First-principles data

formula	symmetry	case	method	remark	highest-frequency Γ mode without LO–TO splitting [cm⁻¹]
Al$_{2}$Ag$_{2}$La	#139	ε_[110] = +2%, uniaxial	DFT (r2SCAN)	without LO-TO splitting	337